First-principles data

NbCuSe2 in P63mc, (11-20) surface, 7.0 Å film by r2SCAN => density of states within about 0.2 eV of the Fermi level 0.195 states/eV per atom
Mn2 S4 V1 in C2/m, (001) face, d_slab = 10.4 Å by PBEsol+DMFT => largest lasting moment of a d shell in the paramagnet 4.228 μB, largest instantaneous moment of a d shell 4.309 μB
Ba2 In1 Pt2 in C2/c, (010) face, d_slab = 9.3 Å by HSE06 (remark: doubtful: it includes the strain energy of another functional's geometry) => surface energy 0.75 J/m²
Hf2ZrS4Se2, neutral S vacancy (site 3 of 4) in a sheet, 27-atom cell by PBEsol (remark: doubtful) => work function 5.02 eV
Rh5CoAl4 in P4/mmm, (110) surface, 8.3 Å film by HSE06 => magnetic moment 0.30 μB per atom
γ-indium monoselenide, Hf_In (site 2 of 2), 1 out of 14 by HSE06+D3(BJ) => theoretical widest gap near the Fermi level 0.824 eV, theoretical gap between filled and empty levels 0.000 eV; vs experiment: undoped InSe (γ, R3m): band gap = 1.29 eV
MgCdTe2 in P1, Ga substituting for Cd (site 1 of 2), 1 in 8 by PBEsol (remark: doubtful: the moment doesn't fit the electron count, so bands are partly filled on this k-mesh) => net spin moment of the cell 0.829 μB, largest spin moment on one atom 0.185 μB
Rh2 Si1 Ti1 in I4/mmm, (100) face, d_slab = 7.8 Å by r2SCAN => mean distance to the nearest neighbour 2.524 Å, distance between the film's outermost nuclei 6.256 Å, shortest distance between two atoms 2.507 Å
Hf2 Se6 V1 in R3̄ by MS-B86bl (remark: doubtful: it includes the strain energy of another functional's geometry) => formation energy -1.05 eV per atom
Pt6 Rh1 Ru1 in P4/mmm, Vac_Rh[0], supercell size: 32 atoms by PBEsol => density of states within about 0.4 eV of the Fermi level 1.476 states/eV per atom
Cl3 Cs2 Cu1 I3 Mn1 in Fmm2 by SevenNet-0 (machine-learned potential) (remark: doubtful: the cell and its end members may not have kept one structure) => energy of mixing from Cs2CuMnCl6 and Cs2CuMnI6 in the I4/mmm structure 15.02 meV/atom
Cr1 Ru2 in Pnma by PBEsol => volume 12.8 Å³ per atom